Simulation summary

Within r2SCAN+rVV10, monoclinic AcSmRb2Se4 (#10) is found to have a hole eff. mass (4° from a) of 0.64 m_0, a hole mass along the b-axis of 0.83 m_0 and a mh* (4° from c*) of 3.2 m_0.

Within r2SCAN+rVV10, monoclinic PuAgRbS3 (#11) is found to have a hole mass along the b-axis of 0.55 m_0 and a hole effective mass along a direction 4° from [101] of 8.7 m_0.

LiScVO4 (Imma) was studied in r2SCAN+U, where its hole mass along the a-axis equals 1.6 m_0.

orthorhombic Mg3Li2F8 (#64) was studied in r²SCAN, where its hole mass along the b-axis equals 2.4 m_0, its hole effective mass along the c axis equals 26 m_0 and its hole mass along the a-axis equals 26 m_0.